Simulation summary

According to hybrid DFT (HSE06), a neutral Ta vacancy defect (site 4 of 4) in monoclinic Ta4WTe10 (Cm) (45-atom cell, chemical potentials of the pure elements) (remark: doubtful: it includes the strain energy of another functional's geometry) has a formation enthalpy of 3.26 eV.
At the DFT (r2SCAN) level, a neutral Te vacancy defect (site 2 of 6) in monoclinic Cd2HgZn3Te6 (Pm) (24-atom cell, chemical potentials of the pure elements) shows a formation enthalpy of 2.82 eV.
At the HSE06+D3(BJ) level, a neutral O interstitial in monoclinic Sn3PtS4Se4 (Pm) (24-atom cell, chemical potentials of the pure elements) (remark: doubtful: it includes the strain energy of another functional's geometry) shows a formation enthalpy of -1.15 eV.
According to r²SCAN+rVV10, a neutral S vacancy (next to 3 Ti) in HfTiS4 (P21/m) (36-atom cell, from the pure elements) (remark: doubtful: it includes the strain energy of another functional's geometry) has a formation enthalpy of 2.26 eV.
According to optB88-vdW, a neutral Hg vacancy defect (site 1 of 3) in monoclinic ordered Cd0.2Hg0.6Zn0.2Te (Cm) (30-atom cell, chemical potentials of the pure elements) (remark: doubtful: it includes the strain energy of another functional's geometry) has a formation enthalpy of 0.94 eV.
According to PET-OMAD-S (machine-learned potential), neutral Al on the Rh site in tetragonal Rh2CuAl (P4/mmm) (32-atom cell, chemical potentials of the pure elements) has a formation enthalpy of -0.31 eV.
According to DFT (r2SCAN), a neutral As vacancy defect in trigonal YCu2As2 (P-3m1) (30-atom cell, chemical potentials of the pure elements) has a formation enthalpy of 2.28 eV.
According to optB88-vdW, a neutral Ta vacancy (site 2 of 2) in Hf3Ta2S3Se7 (P3m1) (45-atom cell, from the pure elements) (remark: doubtful: it includes the strain energy of another functional's geometry) has a formation enthalpy of 3.29 eV.
At the MACE-MPA-0 (machine-learned potential) level, a neutral Zn vacancy defect in monoclinic SrIrZnO5 (C2/c) (32-atom cell, chemical potentials of the pure elements) shows a formation enthalpy of 3.66 eV.
According to DFT-PBEsol, a neutral Sc vacancy defect (14-fold site) in trigonal Sc9Ga3O2 (P-3m1) (28-atom cell, chemical potentials of the pure elements) has a formation enthalpy of 1.44 eV.
According to PET-OMAD-S (machine-learned potential), a neutral Ru vacancy (next to 2 Cu, 6 Ru and 6 Ta) in Ta3Ru4Cu (Pmmm) (32-atom cell, from the pure elements) has a formation enthalpy of 2.05 eV.
At the PET-OMat-S (machine-learned potential) level, a neutral Au interstitial in RbK3Au2P2 (Pm) (32-atom cell, from the pure elements) shows a formation enthalpy of 0.69 eV.
According to hybrid DFT (HSE06), a neutral B interstitial in orthorhombic Hf2CrN3 (Immm) (30-atom cell, chemical potentials of the pure elements) (remark: doubtful: it includes the strain energy of another functional's geometry) has a formation enthalpy of 5.10 eV.
According to r²SCAN+D3(BJ)-ATM, a neutral Sc vacancy defect (next to 8 Mg and 6 Sc) in tetragonal CaMg5Sc4 (P4/mmm) (40-atom cell, chemical potentials of the pure elements) has a formation enthalpy of 1.79 eV.
At the r²SCAN+rVV10 level, a neutral H interstitial in orthorhombic HfCoAs (Pnma) (24-atom cell, chemical potentials of the pure elements) shows a formation enthalpy of 0.54 eV.
According to PET-MAD-S 1.6 (machine-learned potential), a neutral Nb-on-Zr antisite (site 1 of 3) in Zr3NbAl2C2 (P3m1) (32-atom cell, from the pure elements) has a formation enthalpy of 0.38 eV.
According to MACE-MPA-0 (machine-learned potential), a neutral O vacancy defect (next to 1 Cd, 1 Mg and 2 Sn) in monoclinic ordered Mg1.5Cd0.5SnO4 (C2/m) (28-atom cell, chemical potentials of the pure elements) has a formation enthalpy of 4.91 eV.
According to DFT-PBEsol, neutral Y on the Ir site in tetragonal Y2IrRh (P4/mmm) (32-atom cell, chemical potentials of the pure elements) has a formation enthalpy of 2.54 eV.
According to hybrid DFT (HSE06), neutral Mg on the Sn site (5-fold site) in tetragonal Sr2Mg4Sn3Bi (P-4m2) (30-atom cell, chemical potentials of the pure elements) (remark: doubtful: it includes the strain energy of another functional's geometry) has a formation enthalpy of 2.37 eV.
At the HSE06+D3(BJ) level, a neutral Ta vacancy defect in triclinic TiHfTaSe6 (P1) (36-atom cell, chemical potentials of the pure elements) (remark: doubtful: it includes the strain energy of another functional's geometry) shows a formation enthalpy of 3.69 eV.
At the DFT-PBEsol level, neutral Ag on the Sc site in tetragonal ScPdAuAg (I-4m2) (32-atom cell, chemical potentials of the pure elements) shows a formation enthalpy of 2.14 eV.
According to DFT-PBEsol, a neutral Mg-on-Ge antisite in BaMg4GeSi2 (P4/mmm) (32-atom cell, from the pure elements) has a formation enthalpy of 2.22 eV.
According to vdW-DF-C09, neutral Sn on the Au site (next to 5 In and 3 Sb) in monoclinic Au4In3Sn3Sb2 (Cm) (36-atom cell, chemical potentials of the pure elements) (remark: doubtful: it includes the strain energy of another functional's geometry) has a formation enthalpy of 1.05 eV.
At the DFT (r2SCAN) level, a neutral Zn vacancy defect (site 1 of 2) in monoclinic CaAu6Zn6 (C2/m) (26-atom cell, chemical potentials of the pure elements) shows a formation enthalpy of 0.86 eV.